compound, symmetry, system, method, remark, energy relative to the P21/c order [meV/atom]
CaMgO4, R-3, P-1 order with 50% unlike pairs, HSE06, -, 25.99
GeSe2Sn, P21/m, -, MACE-MPA-0 (machine-learned potential), doubtful: it includes the strain energy of another functional's geometry, 5.150
Hf2IrPdSi2, Pmc21, -, HSE06, doubtful: it includes the strain energy of another functional's geometry, 16.87
TiTaO4, Pnc2, -, PBEsol, doubtful, 5.412